Crystal	Space group	System	Theory	Result
Co3Ni8	#12	-	optB88-vdW	density of states within about 0.4 eV of the Fermi level 1.292 states/eV per atom; spin polarisation near the Fermi level -65.84 %; largest spin moment on one atom 1.653 μB
C6H9FO4	#19	at 2 GPa	r2SCAN+D3(BJ)	calculated smallest direct gap 4.621 eV